Within GGA-PBEsol, the (100) surface plane of indium bismuthide (InBi) (P4/nmm, tetragonal) (thickness t = 12.2 Å) is found to have a mean nearest-neighbour (NN) spacing of 3.120 Å, a z$_{max}$ − z$_{min}$ of the slab's atomic positions of 9.678 Å and a shortest interatomic contact of 3.086 Å.
CrSCl (Pmmn) was studied in PBEsol+DMFT, where its long-time d-shell moment in the paramagnet (maximum over sites) equals 3.126 μB and its largest instantaneous d-shell moment m$_{inst}$ equals 3.323 μB.
KLi7O4 (P-43m) was studied in HSE, where its crystallographic density D$_{x}$ equals 2.126 g/cm³, its mean nearest-neighbour (NN) spacing equals 2.064 Å, its a equals 4.912 Å, its mean nearest-neighbour (NN) distance of lithium for a coordination number of 4 equals 2.105 Å and its mean nearest-neighbour (NN) distance of potassium for a coordination number of 4 equals 2.327 Å.
A (10-10) film of TaAu5 (about 13 Å thick ({11-20} on the underlying hexagonal axes), with Cu for the outermost Au) was studied in GGA-PBEsol, where its mean nearest-neighbour (NN) spacing equals 2.614 Å, its vertical distance between the top and bottom atoms equals 10.75 Å and its separation between a replacement atom and the closest atom in the rest of the thin film equals 2.485 Å.
the KNCO (11$\bar{2}$0) surface (R3m, rhombohedral) (thickness t = 8.3 Å) was studied in r2SCAN+rVV10, where its electron affinity (EA) equals 0.95 eV.
Within r²SCAN, Fe$_{11}$RuSi$_{2}$ (Cm, monoclinic) (small pair separation) is found to have a D(E) averaged from about 0.4 eV below to about 0.4 eV above E$_{F}$ of 0.603 states/eV per atom, a near-E$_{F}$ spin polarization of -33.31 %, a cell spin magnetic moment of 56.93 μB, a maximum atom-resolved spin moment of 2.790 μB and a defect pairing energy (negative when pairing is favourable) of -0.435 eV.
The neutral point defect Va$_\text{La}$ in La$_{2}$ScFeO$_{6}$ (P$\bar{1}$, triclinic) (supercell size: 30 atoms) was studied in HSEsol (remark: not the ground state; doubtful), where its calculated width of the largest electronic gap close to E$_{F}$ equals 1.402 eV.
Within GGA-PBEsol, the (110) surface of Y2Pt2In3 (C2/m) (11.9 Å film) is found to have a surface formation energy of 1.33 J/m².
Mo$_{2}$Co$_{3}$Rh$_{3}$ (Pm, monoclinic) was studied in MACE-MPA-0 (machine-learned potential), where its ΔE$_{f}$ equals -0.11 eV per atom.
the Ag$_{2}$Te$_{3}$ (010) surface (Immm, orthorhombic) (thickness t = 8.7 Å) was studied in MS-PBEl, where its calculated bandgap energy equals 0.00 eV.
Li3TaNb2Co3Al3 (Cc) was studied in r²SCAN, where its ΔE$_{f}$ equals -0.15 eV per atom.
Within r²SCAN, La8AgCu2 (C2/m) is found to have an average volume per atom of 30.7 Å^3/atom.